Relaxed structures from a DFT study of W on Ga's site near the interface of amorphous HfO2 on amorphous InGa3Zn2O8

They can include metastable forms and reference structures, such as a clean host or a free molecule. Learned potentials proposed many of the starting structures, and made any amorphous part.

A periodic cell (Ga29Hf40In10O160WZn20, charge +1), relaxed in r2SCAN:
260
Lattice="11 0 0 0 11 0 0 0 25.96" pbc="T T T"
Ga 0.921 4.842 0.208
O 0.638 1.322 0.408
O 3.298 7.921 0.467
O 4.646 5.575 0.621
O 4.592 10.984 0.663
W 2.036 9.18 0.795
Zn 4.86 1.897 1.025
O 10.415 5.918 0.971
O 0.304 8.302 1.034
In 9.73 2.444 1.093
O 7.69 9.93 1.315
Zn 7.288 0.819 1.716
O 1.9 5.526 1.688
O 7.198 5.836 1.734
Zn 6.995 7.968 1.804
In 9.728 9.781 1.911
O 1.112 10.426 2.047
Zn 5.789 4.5 2.079
Ga 1.432 1.341 2.151
O 3.22 1.992 2.2
O 6.337 2.614 2.155
Ga 4.355 9.914 2.22
In 3.66 6.62 2.295
Ga 0.616 6.791 2.333
O 0.647 3.067 2.382
O 8.907 7.746 2.41
O 9.337 0.887 2.489
O 9.021 3.8 2.599
Ga 8.908 5.704 2.596
Zn 2.654 3.803 2.753
O 1.982 8.061 2.772
O 5.139 8.123 2.804
O 5.78 0.116 3.025
O 4.287 4.854 3.373
O 10.668 5.886 3.604
Zn 7.668 2.884 3.661
Zn 4.184 1.142 3.812
Ga 1.647 9.788 3.825
O 3.467 10.268 3.837
Ga 0.128 4.094 3.872
O 10.179 9.669 4.02
O 1.181 0.789 4.127
O 8.253 6.019 4.381
In 10.075 0.794 4.546
Ga 6.722 10.664 4.508
O 1.88 4.28 4.563
In 8.956 7.991 4.564
Ga 5.31 7.904 4.692
O 6.985 8.882 4.694
O 3.39 6.894 4.824
O 8.007 0.98 4.966
O 10.228 2.982 5.034
O 6.627 3.559 5.092
Ga 3.455 5.049 5.164
O 3.675 2.162 5.284
O 1.47 9.112 5.526
Ga 7.178 5.203 5.569
O 5.842 6.446 5.659
O 5.815 0.279 5.986
In 1.915 1.395 6.035
Zn 5.091 2.985 6.223
Ga 2.708 7.962 6.154
O 4.502 8.668 6.355
O 9.648 7.951 6.512
O 10.823 0.36 6.583
Zn 10.956 9.343 6.706
Ga 7.423 1.128 6.786
Ga 10.392 3.438 6.807
O 4.077 4.599 6.859
Ga 4.687 10.372 7.095
O 1.031 2.755 7.323
O 7.86 5.219 7.308
O 10.469 5.183 7.304
O 2.957 10.996 7.316
Zn 5.62 7.198 7.391
O 6.298 2.347 7.596
O 9.063 2.335 7.576
Ga 9.064 6.634 7.651
O 1.985 7.419 7.736
O 8.284 10.772 7.787
Ga 9.901 0.646 8.22
O 7.344 7.658 8.239
Zn 0.872 5.88 8.316
O 5.732 10.42 8.593
In 7.666 3.623 8.699
O 0.352 9.828 8.662
Ga 4.171 4.679 8.807
O 4.515 6.666 8.889
Ga 7.402 9.436 8.853
Ga 2.155 10.354 8.865
Zn 1.729 2.688 9.036
O 3.738 2.87 9.131
Zn 5.443 1.531 9.181
O 10.166 6.916 9.232
Ga 2.822 7.401 9.459
O 3.426 9.198 9.537
O 5.975 4.627 9.618
O 2.338 5.465 9.61
O 1.92 0.792 9.942
O 9.898 1.026 10.049
Ga 10.686 8.705 10.023
O 7.159 2.043 10.086
O 8.909 9.351 10.124
In 6.298 6.662 10.179
O 8.845 4.172 10.453
O 6.389 8.859 10.482
O 1.317 7.851 10.603
Ga 9.527 5.886 10.702
Ga 4.818 9.897 10.662
O 4.815 0.717 10.786
O 1.117 3.146 10.783
Ga 8.291 0.93 11.014
Zn 0.484 0.461 11.149
In 3.289 2.009 11.197
O 8.116 6.876 11.19
Ga 1.828 4.817 11.427
Zn 7.191 3.468 11.541
O 3.53 4.035 11.68
O 10.956 5.332 11.692
Ga 7.92 8.819 11.684
O 5.042 6.707 11.852
O 0.061 9.62 11.85
In 10.243 3.15 12.013
O 7.675 10.688 12.217
O 4.454 9.367 12.369
O 8.326 2.109 12.502
Ga 4.723 5.08 12.508
Ga 1.119 8.058 12.491
O 10.956 1.302 12.827
O 2.089 6.337 12.818
O 2.78 0.948 12.914
O 6.234 4.157 12.966
Zn 5.655 8.079 13.171
O 1.275 3.743 13.339
O 10.565 7.421 13.397
O 7.556 8.262 13.378
Zn 10.341 10.413 13.461
Zn 3.425 10.234 13.627
O 9.694 4.205 13.805
Hf 0.231 5.535 13.87
Hf 7.402 0.814 14.078
Hf 1.543 1.959 14.09
O 2.085 8.628 14.06
O 4.284 5.253 14.357
Zn 8.901 7.473 14.506
O 5.716 2.034 14.677
Hf 3.166 6.932 14.694
O 8.897 10.671 14.738
Hf 5.727 4.027 15.017
O 4.901 7.956 14.958
O 0.499 10.777 15.047
O 8.463 2.139 15.334
O 6.098 10.622 15.254
O 1.654 5.677 15.361
O 3.026 2.455 15.481
O 3.28 10.589 15.525
O 7.318 5.07 15.586
O 10.066 5.958 15.617
O 0.404 2.17 15.769
Hf 9.121 4.093 15.796
Hf 9.925 0.841 16.103
Hf 4.586 1.001 16.083
O 7.939 7.884 16.134
Hf 1.553 9.467 16.142
Hf 6.157 8.866 16.393
O 2.696 7.677 16.595
O 10.989 8.11 16.695
O 5.395 3.934 17
O 10.958 4.115 17.043
Hf 1.827 2.986 17.14
Hf 0.685 6.212 17.067
O 5.472 7.184 17.532
O 10.107 10.38 17.504
O 5.936 1.202 17.585
O 8.436 4.258 17.711
Hf 9.129 8.491 17.709
Hf 6.851 5.628 17.77
O 9.506 1.819 17.892
O 3.482 1.864 17.876
O 4.933 9.708 17.918
O 7.484 9.701 17.873
O 2.107 10.113 17.896
O 2.195 4.814 18.013
Hf 3.694 8.072 18.413
O 1.03 1.806 18.586
O 8.257 6.835 18.643
Hf 5.275 2.85 18.765
Hf 10.059 3.629 18.88
O 10.774 5.74 18.906
O 1.664 7.491 18.968
Hf 6.381 10.929 19.168
Hf 10.037 0.4 19.258
Hf 2.646 0.508 19.307
O 6.049 4.782 19.377
O 10.146 8.421 19.514
O 3.862 6.497 19.707
O 6.914 2.091 19.757
Hf 1.787 5.594 19.907
O 4.619 0.933 19.973
O 3.221 9.428 20.075
O 8.323 10.778 20.114
O 8.859 4.52 20.238
O 0.737 10.789 20.212
O 4.165 3.448 20.386
O 0.716 3.882 20.357
Hf 9.48 6.49 20.406
O 9.82 2.069 20.48
Hf 0.979 8.752 20.469
O 6.094 9.693 20.887
O 2.359 1.592 21.152
Hf 7.667 3.198 21.249
Hf 4.761 5.307 21.161
O 0.427 6.792 21.262
O 8.007 7.627 21.259
Hf 0.549 2.264 21.529
O 2.66 5.548 21.726
Hf 4.334 9.041 21.837
Hf 8.011 9.57 21.763
Hf 4.243 2.003 21.93
O 6.679 4.871 21.906
O 10.175 9.376 21.91
O 5.249 7.15 22.144
O 2.286 8.425 22.133
O 9.198 5.696 22.446
O 6.271 2.116 22.465
O 4.243 10.969 22.491
O 8.751 2.806 22.939
O 4.28 3.917 22.858
Hf 7.315 6.584 22.909
Hf 1.666 6.737 23.048
O 0.491 3.411 23.157
O 0.467 0.829 23.303
O 8.571 10.754 23.424
O 7.202 8.604 23.496
Hf 10.511 10.118 23.665
Hf 9.697 4.377 23.886
O 4.261 8.977 23.989
O 3.195 1.693 24.073
O 0.44 8.272 24.053
O 3.191 6.217 24.284
Hf 7.205 2.15 24.358
O 5.936 5.793 24.391
O 0.37 5.796 24.502
O 6.154 0.272 24.569
Hf 4.143 10.932 24.55
Hf 1.286 2.158 24.689
O 8.577 6.49 24.727
Hf 4.18 4.343 24.776
Hf 4.779 7.34 25.02
O 8.098 3.877 25.085
Hf 7.482 9.86 25.158
O 5.496 2.89 25.362
Hf 10.235 7.351 25.397
O 9.508 9.335 25.406
O 2.203 10.325 25.39
O 2.358 3.784 25.51
O 10.709 3.516 25.558
Zn 7.257 5.426 25.843
O 8.245 1.24 25.884
O 6.273 8.303 25.949

A periodic cell (Ga29Hf40In10O160WZn20, charge +2, net moment 1 μB), relaxed in r2SCAN:
260
Lattice="11 0 0 0 11 0 0 0 25.96" pbc="T T T"
O 6.225 8.303 0.044
Ga 0.909 4.863 0.188
O 0.653 1.357 0.426
O 3.194 7.855 0.54
O 4.636 5.59 0.68
W 2.063 9.278 0.746
O 3.872 10.389 0.773
O 0.358 8.298 0.89
O 10.372 5.923 0.968
Zn 4.842 2.2 1.051
In 9.774 2.451 1.105
O 7.626 9.96 1.347
Zn 7.336 0.887 1.685
O 1.866 5.535 1.686
O 7.244 5.842 1.713
Zn 7.051 7.927 1.793
In 9.713 9.788 1.824
O 1.217 10.458 1.997
Ga 1.47 1.368 2.147
O 3.287 1.994 2.162
O 6.395 2.659 2.152
Zn 5.821 4.578 2.153
Ga 0.6 6.845 2.266
O 0.703 3.087 2.407
In 3.601 6.62 2.356
O 8.964 7.784 2.369
Ga 4.604 9.837 2.369
O 9.387 0.863 2.474
Ga 8.959 5.696 2.549
O 9.074 3.794 2.611
Zn 2.65 3.825 2.764
O 1.948 8.098 2.783
O 5.181 8.079 2.827
O 5.798 0.165 2.984
O 4.288 4.844 3.393
O 10.688 5.936 3.586
Zn 7.727 2.901 3.686
Zn 4.117 1.097 3.825
Ga 1.585 9.754 3.822
O 3.46 10.216 3.761
Ga 0.147 4.137 3.883
O 10.354 9.647 3.917
O 1.238 0.795 4.097
O 8.252 6.045 4.323
In 10.133 0.795 4.524
In 9.062 7.981 4.519
Ga 6.783 10.686 4.476
O 1.892 4.315 4.576
O 7.058 8.9 4.614
Ga 5.391 7.896 4.724
O 3.432 6.904 4.815
O 8.057 0.992 4.935
O 10.256 2.993 5.025
O 6.643 3.581 5.072
Ga 3.468 5.059 5.189
O 3.677 2.149 5.285
Ga 7.235 5.211 5.559
O 1.538 9.159 5.565
O 5.891 6.443 5.681
O 5.848 0.284 5.935
In 1.926 1.367 6.06
Zn 5.112 2.983 6.206
Ga 2.761 7.978 6.154
O 4.562 8.676 6.341
O 9.694 7.956 6.477
O 10.857 0.351 6.553
Zn 0.016 9.324 6.743
Ga 7.464 1.129 6.777
Ga 10.419 3.447 6.806
O 4.105 4.594 6.861
Ga 4.737 10.385 7.082
O 3.008 0 7.328
O 1.042 2.736 7.335
O 7.917 5.213 7.289
O 10.517 5.199 7.274
Zn 5.66 7.189 7.415
O 6.326 2.343 7.571
O 9.088 2.331 7.557
Ga 9.101 6.647 7.639
O 2.028 7.426 7.729
O 8.334 10.763 7.749
Ga 9.938 0.648 8.209
O 7.395 7.663 8.218
Zn 0.906 5.886 8.313
O 5.795 10.442 8.56
In 7.69 3.623 8.692
O 0.39 9.845 8.664
Ga 4.193 4.678 8.816
Ga 7.439 9.44 8.84
O 4.542 6.666 8.893
Ga 2.203 10.359 8.882
Zn 1.755 2.693 9.045
O 3.765 2.868 9.127
Zn 5.47 1.53 9.17
O 10.199 6.926 9.218
Ga 2.85 7.404 9.463
O 3.472 9.197 9.538
O 6.003 4.631 9.604
O 2.363 5.469 9.608
O 1.948 0.796 9.951
O 9.92 1.029 10.037
Ga 10.711 8.72 10.028
O 7.181 2.046 10.075
O 8.931 9.362 10.114
In 6.321 6.658 10.193
O 8.862 4.178 10.442
O 6.41 8.858 10.464
O 1.345 7.866 10.598
Ga 9.551 5.89 10.687
Ga 4.846 9.891 10.687
O 4.84 0.709 10.771
O 1.129 3.15 10.783
Ga 8.312 0.932 11.006
Zn 0.503 0.471 11.152
In 3.322 2.006 11.201
O 8.145 6.887 11.177
Ga 1.843 4.817 11.432
Zn 7.212 3.47 11.543
O 3.549 4.037 11.666
O 10.97 5.338 11.688
Ga 7.938 8.826 11.677
O 0.074 9.624 11.844
O 5.06 6.709 11.855
In 10.26 3.15 12.013
O 7.69 10.691 12.208
O 4.483 9.371 12.389
O 8.346 2.108 12.494
Ga 4.736 5.081 12.507
Ga 1.133 8.061 12.491
O 10.979 1.302 12.833
O 2.099 6.34 12.815
O 2.807 0.955 12.92
O 6.239 4.147 12.966
Zn 5.676 8.072 13.186
O 1.29 3.751 13.335
O 10.578 7.429 13.398
O 7.574 8.263 13.37
Zn 10.347 10.414 13.46
Zn 3.435 10.233 13.636
O 9.703 4.202 13.802
Hf 0.232 5.539 13.864
Hf 7.411 0.812 14.077
Hf 1.567 1.971 14.09
O 2.098 8.63 14.059
O 4.28 5.249 14.35
Zn 8.912 7.484 14.511
O 5.728 2.028 14.679
Hf 3.168 6.928 14.695
O 8.899 10.669 14.741
Hf 5.713 4.018 15.017
O 4.905 7.949 14.963
O 0.484 10.747 15.055
O 8.478 2.136 15.334
O 6.102 10.619 15.26
O 1.649 5.679 15.358
O 3.05 2.473 15.482
O 3.274 10.595 15.532
O 7.301 5.069 15.585
O 10.057 5.961 15.61
O 0.438 2.136 15.78
Hf 9.104 4.1 15.786
Hf 9.931 0.833 16.11
Hf 4.589 0.997 16.083
O 7.936 7.879 16.14
Hf 1.552 9.456 16.143
Hf 6.156 8.861 16.396
O 2.695 7.672 16.595
O 10.982 8.105 16.705
O 5.392 3.934 17.006
O 10.94 4.101 17.033
Hf 1.828 2.982 17.143
Hf 0.665 6.199 17.059
O 5.464 7.18 17.536
O 10.091 10.372 17.518
O 5.932 1.198 17.598
O 8.424 4.255 17.71
Hf 9.122 8.485 17.716
Hf 6.835 5.623 17.77
O 9.502 1.803 17.905
O 3.48 1.853 17.876
O 4.925 9.7 17.925
O 7.475 9.691 17.884
O 2.106 10.1 17.903
O 2.171 4.814 18.009
Hf 3.683 8.063 18.409
O 1.039 1.815 18.604
O 8.235 6.835 18.662
Hf 5.265 2.844 18.763
Hf 10.04 3.62 18.875
O 10.748 5.742 18.902
O 1.645 7.493 18.968
Hf 6.354 10.906 19.168
Hf 9.999 0.378 19.28
Hf 2.621 0.504 19.304
O 6.029 4.781 19.383
O 10.126 8.432 19.538
O 3.83 6.465 19.682
O 6.881 2.091 19.788
Hf 1.762 5.593 19.899
O 4.593 0.911 19.994
O 3.209 9.402 20.085
O 8.274 10.783 20.129
O 8.838 4.508 20.247
O 0.724 10.78 20.203
O 4.148 3.42 20.383
O 0.696 3.885 20.354
Hf 9.449 6.491 20.406
O 9.804 2.061 20.483
Hf 0.975 8.749 20.458
O 6.058 9.691 20.899
Hf 4.738 5.289 21.13
O 2.342 1.565 21.187
Hf 7.653 3.192 21.262
O 0.396 6.798 21.259
O 8.01 7.657 21.299
Hf 0.533 2.269 21.524
O 2.638 5.553 21.722
Hf 4.32 8.996 21.837
Hf 7.966 9.603 21.797
Hf 4.237 1.963 21.917
O 6.646 4.845 21.928
O 10.091 9.501 21.936
O 5.255 7.132 22.061
O 2.257 8.425 22.145
O 6.257 2.051 22.518
O 9.153 5.689 22.454
O 4.225 10.927 22.55
O 4.241 3.874 22.843
O 8.74 2.776 22.945
Hf 7.257 6.593 22.901
Hf 1.622 6.738 23.031
O 0.478 3.441 23.145
O 0.385 0.881 23.3
O 7.121 8.626 23.517
O 8.451 10.801 23.511
Hf 10.472 10.156 23.71
Hf 9.673 4.366 23.863
O 0.287 8.244 23.952
O 4.224 8.899 23.998
O 3.155 1.663 24.125
O 3.151 6.213 24.289
Hf 7.199 2.131 24.379
O 5.853 5.816 24.396
O 0.341 5.805 24.513
Hf 3.977 10.848 24.553
Hf 1.256 2.172 24.677
Hf 4.14 4.369 24.724
O 8.496 6.525 24.73
O 5.956 0.279 24.938
O 8.04 3.885 25.035
Hf 4.705 7.324 25.134
O 1.925 10.229 25.127
Hf 7.405 9.852 25.18
O 5.478 2.943 25.371
Hf 10.178 7.355 25.365
O 2.34 3.794 25.505
O 9.461 9.371 25.472
O 10.682 3.535 25.556
Zn 7.199 5.415 25.816
O 8.277 1.28 25.904

A periodic cell (Ga29Hf40In10O160WZn20, charge +3), relaxed in r2SCAN:
260
Lattice="11 0 0 0 11 0 0 0 25.96" pbc="T T T"
Ga 0.956 4.902 0.085
O 6.103 8.456 0.245
O 0.867 1.336 0.542
O 0.725 7.914 0.602
O 4.53 10.966 0.614
O 4.567 5.689 0.75
Zn 4.734 1.911 0.81
O 3.382 8.201 0.848
O 10.193 5.907 0.997
W 1.892 9.356 0.989
In 9.979 2.388 1.201
O 7.263 10.318 1.319
Zn 7.364 1.269 1.56
O 1.828 5.52 1.65
O 7.207 5.62 1.664
Zn 6.935 7.529 1.817
Ga 5.431 9.834 1.766
O 0.331 10.093 1.805
In 9.292 9.881 1.914
O 3.291 2.185 2.134
Zn 5.67 4.47 2.111
Ga 0.482 6.717 2.222
Ga 1.655 1.276 2.254
O 6.07 2.495 2.338
O 8.783 7.894 2.346
O 2.628 10.399 2.336
O 0.665 2.996 2.543
Ga 8.908 5.463 2.537
In 3.539 6.734 2.461
O 9.199 0.91 2.563
O 8.888 3.611 2.558
Zn 2.599 3.921 2.706
O 1.631 8.035 2.913
O 5.246 8.108 2.852
O 5.466 10.901 3.31
O 4.259 4.91 3.405
Zn 4.56 1.609 3.571
O 10.576 5.81 3.572
Zn 7.699 2.796 3.819
Ga 1.039 9.658 3.76
O 1.114 0.642 4.011
Ga 0.208 4.097 4
O 10.121 9.651 4.118
O 8.101 5.994 4.221
In 8.956 7.887 4.537
In 10.028 0.841 4.588
O 1.926 4.375 4.591
Ga 6.69 10.667 4.621
Ga 5.428 7.93 4.727
O 3.404 6.964 4.771
O 7.076 8.899 4.77
O 7.966 1.019 5.008
O 10.188 2.999 5.066
O 6.499 3.559 5.054
O 3.699 1.991 5.202
Ga 3.516 5.114 5.195
Ga 7.145 5.168 5.541
O 1.59 9.31 5.507
O 5.825 6.431 5.682
In 1.958 1.188 5.984
O 5.867 0.265 6.13
Ga 2.739 8.045 6.115
Zn 5.011 2.889 6.274
O 4.544 8.703 6.321
O 9.762 7.83 6.438
O 10.84 0.32 6.543
Zn 10.986 9.293 6.694
Ga 7.46 1.109 6.892
Ga 10.453 3.363 6.866
O 4.083 4.566 6.857
O 1.106 2.634 7.25
O 7.92 5.178 7.23
Ga 4.739 10.341 7.216
O 10.524 5.11 7.343
Zn 5.679 7.189 7.421
O 3.01 10.964 7.371
O 9.1 2.274 7.607
O 6.32 2.372 7.611
Ga 9.111 6.591 7.642
O 2.021 7.452 7.686
O 8.345 10.712 7.795
Ga 9.966 0.567 8.249
O 7.42 7.631 8.214
Zn 0.917 5.893 8.303
O 0.352 9.833 8.646
In 7.707 3.63 8.702
O 5.804 10.39 8.685
Ga 4.194 4.683 8.817
O 4.553 6.67 8.883
Ga 7.466 9.389 8.89
Ga 2.172 10.331 8.905
Zn 1.769 2.654 8.99
O 3.767 2.871 9.114
Zn 5.462 1.598 9.229
O 10.206 6.904 9.216
Ga 2.861 7.405 9.44
O 3.478 9.192 9.522
O 6.008 4.631 9.594
O 2.38 5.481 9.588
O 1.927 0.779 9.949
Ga 10.716 8.693 10.035
O 9.927 0.996 10.065
O 7.198 2.048 10.093
In 6.322 6.635 10.226
O 8.949 9.324 10.15
O 8.876 4.167 10.445
O 6.435 8.806 10.506
O 1.356 7.862 10.585
O 1.151 3.145 10.736
Ga 9.566 5.878 10.696
Ga 4.885 9.902 10.656
O 4.821 0.727 10.789
Ga 8.318 0.921 11.026
Zn 0.508 0.444 11.175
In 3.281 2.004 11.205
O 8.157 6.857 11.206
Ga 1.854 4.809 11.408
Zn 7.235 3.464 11.563
O 3.559 4.033 11.649
O 10.991 5.319 11.684
Ga 7.957 8.795 11.716
O 5.044 6.694 11.87
O 0.091 9.601 11.863
In 10.28 3.139 12.011
O 7.701 10.671 12.222
O 4.498 9.374 12.36
O 8.351 2.099 12.511
Ga 4.731 5.064 12.522
Ga 1.144 8.041 12.494
O 10.965 1.291 12.834
O 2.114 6.326 12.816
O 2.779 0.925 12.91
O 6.261 4.164 12.97
Zn 5.672 8.073 13.174
O 1.298 3.719 13.312
O 10.588 7.399 13.394
O 7.576 8.239 13.407
Zn 10.356 10.395 13.471
Zn 3.444 10.217 13.613
O 9.721 4.19 13.811
Hf 0.258 5.517 13.866
Hf 7.424 0.804 14.083
Hf 1.554 1.94 14.095
O 2.105 8.613 14.067
O 4.299 5.229 14.369
Zn 8.918 7.424 14.52
O 5.739 2.032 14.68
Hf 3.184 6.911 14.698
O 8.918 10.662 14.75
Hf 5.763 4.022 15.017
O 4.917 7.937 14.962
O 0.524 10.785 15.051
O 8.478 2.131 15.347
O 6.112 10.612 15.25
O 1.674 5.65 15.367
O 3.043 2.444 15.472
O 3.295 10.573 15.517
O 7.354 5.061 15.599
O 10.09 5.948 15.618
O 0.411 2.184 15.771
Hf 9.15 4.078 15.804
Hf 9.945 0.839 16.11
Hf 4.597 0.989 16.065
Hf 1.573 9.46 16.132
O 7.949 7.835 16.161
Hf 6.179 8.849 16.378
O 2.704 7.66 16.6
O 0.003 8.105 16.7
O 5.424 3.977 17.014
Hf 1.85 3.002 17.127
O 10.974 4.118 17.062
Hf 0.698 6.205 17.065
O 5.49 7.186 17.548
O 10.13 10.374 17.509
O 5.949 1.216 17.572
O 8.466 4.268 17.737
Hf 9.149 8.49 17.705
Hf 6.876 5.633 17.77
O 7.506 9.707 17.846
O 9.532 1.811 17.904
O 3.506 1.867 17.859
O 4.948 9.707 17.907
O 2.141 10.092 17.9
O 2.2 4.819 18.027
Hf 3.708 8.063 18.401
O 1.078 1.834 18.591
Hf 5.286 2.862 18.741
O 8.266 6.852 18.69
Hf 10.084 3.628 18.891
O 10.791 5.751 18.931
O 1.673 7.5 18.982
Hf 6.367 10.913 19.12
Hf 10.017 0.377 19.272
Hf 2.646 0.519 19.274
O 6.099 4.776 19.411
O 10.151 8.454 19.533
O 3.849 6.449 19.667
O 6.912 2.115 19.75
Hf 1.79 5.6 19.913
O 4.622 0.934 19.97
O 3.236 9.392 20.091
O 8.274 10.796 20.099
O 0.758 10.805 20.188
O 8.907 4.537 20.288
O 4.164 3.446 20.369
O 0.744 3.88 20.393
Hf 9.474 6.521 20.418
Hf 1.002 8.776 20.448
O 9.857 2.058 20.459
O 6.068 9.692 20.854
Hf 4.755 5.314 21.127
O 2.382 1.551 21.183
Hf 7.641 3.245 21.211
O 0.405 6.834 21.277
O 8.042 7.681 21.342
Hf 0.576 2.24 21.515
O 2.658 5.63 21.761
Hf 4.339 9.018 21.834
Hf 7.956 9.63 21.751
Hf 4.274 1.972 21.874
O 10.095 9.581 21.883
O 6.651 4.886 21.961
O 5.267 7.155 22.029
O 2.248 8.493 22.184
O 6.283 2.13 22.461
O 9.153 5.724 22.541
O 4.287 10.948 22.513
O 4.238 3.89 22.848
O 8.795 2.74 22.855
Hf 7.229 6.629 22.925
Hf 1.601 6.806 23.041
O 0.548 3.385 23.157
O 0.469 0.827 23.375
O 7.028 8.694 23.488
O 8.483 10.805 23.492
Hf 10.435 10.167 23.682
Hf 9.753 4.303 23.792
O 0.175 8.271 23.926
O 4.238 8.908 24.041
O 3.205 1.648 24.171
Hf 7.275 2.152 24.288
O 5.774 5.913 24.447
O 3.067 6.295 24.404
O 0.272 5.814 24.501
Hf 4.093 10.866 24.539
O 6.123 0.344 24.618
Hf 1.328 2.152 24.724
Hf 4.192 4.395 24.712
O 8.329 6.735 24.795
O 8.077 3.955 24.882
Hf 7.392 9.869 25.085
Hf 4.573 7.353 25.276
O 5.553 3.007 25.383
Hf 10.098 7.38 25.377
O 2.105 10.175 25.38
O 2.386 3.823 25.458
O 10.747 3.506 25.577
O 9.389 9.384 25.568
Zn 7.202 5.378 25.742
O 8.401 1.406 25.864
